Simulation summary

Crystal & Symmetry & Functional & Remark & Mixing energy relative to ZrB$_{2}$ and ZrAl$_{2}$ in the P6/mmm structure [meV atom⁻¹] \\
\hline
Al$_{7}$BZr$_{4}$ & P-6m2, hexagonal & PET-OMAD-S (machine-learned potential) & doubtful: the cell and its end members may not have kept one structure & 161.3 \\